Simulation summary

Task: estimate the r²SCAN+rVV10 result for NSbSe [P21/c].
Answer: nearest neighbours (N–N) 1.09 Å and nearest neighbours (Sb–Se) 2.55 Å

Task: estimate the DFT-r2SCAN result for Cu6GaSi [P-6m2].
Answer: plasma frequency 7.36 eV, rms Fermi velocity 9.28 ×10⁵ m/s, resistivity times mean free path 8.69 ×10⁻¹⁶ Ω m², lowest plasma frequency 7.01 eV, highest plasma frequency 8.02 eV and resistivity times mean free path along best axis 7.57 ×10⁻¹⁶ Ω m²

Task: estimate the DFT-r2SCAN result for Cs2F5NaOZr [I4mm].
Answer: distance to the next valence band 0.00 eV

Q: What does DFT-r2SCAN give for Ag2Hf3OF12 [R-3m]?
A: The formation energy is -3.4 eV/atom.